Simulation summary

crystal  case  method  result
protolytic cleavage of a ligand from TaBr₅ by (CH₃)₃CNH₂ yielding Ta((CH₃)₃CNH)Br₄ and HBr in the gas phase  -  ωB97M-V//ωB97X-D3(BJ)  κ_Eckart (highest TS, 100 °C) 1.1; κ_Eckart (highest TS, 200 °C) 1.1; κ_Eckart (highest TS, 300 °C) 1; κ_Eckart (highest TS, 400 °C) 1
gas-phase oxidative addition Pt(CH3)2(cod) + HF → PtH(CH3)2(cod)F  cod: 1,5-cyclooctadiene  ωB97M-V//ωB97X-D3(BJ)  κ_Eckart (highest TS, 100 °C) 2.5; κ_Eckart (highest TS, 200 °C) 1.7; κ_Eckart (highest TS, 300 °C) 1.4; κ_Eckart (highest TS, 400 °C) 1.3
vapor-phase protonolysis of V(N(CH₃)₂)4 with N₂H₄, yielding V(N(CH₃)₂)3(NH₂NH) + HN(CH₃)₂  -  ωB97M-V//ωB97X-D3(BJ)  κ_Eckart (highest TS, 100 °C) 2.3; κ_Eckart (highest TS, 200 °C) 1.7; κ_Eckart (highest TS, 300 °C) 1.4; κ_Eckart (highest TS, 400 °C) 1.3
gas-phase oxidative addition IrCp + NH3 → IrH(NH2)Cp  -  ωB97M-V//ωB97X-D3(BJ)  Eckart tunneling enhancement factor at 100 °C for the highest TS of the reaction on the triplet surface 1; Eckart tunneling enhancement factor at 200 °C for the highest TS of the reaction on the triplet surface 1; Eckart tunneling enhancement factor at 300 °C for the highest TS of the reaction on the triplet surface 1; Eckart tunneling enhancement factor at 400 °C for the highest TS of the reaction on the triplet surface 1
gas-phase reaction Ru(C2H5)Cp(CO)2 + SiH3NHSiH3 → Ru(N(SiH3)2)Cp(CO)2 + C2H6  second reactant: a molecular model of an imide bridge; surface modeled: silicon nitride  ωB97M-V//ωB97X-D3(BJ)  κ_Eckart (highest TS, 100 °C) 1.5; κ_Eckart (highest TS, 200 °C) 1.3; κ_Eckart (highest TS, 300 °C) 1.2; κ_Eckart (highest TS, 400 °C) 1.1